Crystal	Space group	Theory	Formation energy [eV/atom]
ordered Mg5N2Se0.5S1.5	P1	DFT (r2SCAN)	-1.10
Cu2CdSiTe4	Aem2	BEEF-vdW	-0.10
RbScHf2O6	P4/mmm	DFT (PBEsol)	-3.10
CsUAuSe3	Cmcm	DFT (PBEsol)	-0.95